Calculated properties

hybrid DFT (HSE06) gives PtSn2O6 [P4_2/mnm] (temperature: 300) a lattice thermal conductivity along c at 300 K by the Boltzmann equation in HSE06 of 54.20 W/(m K).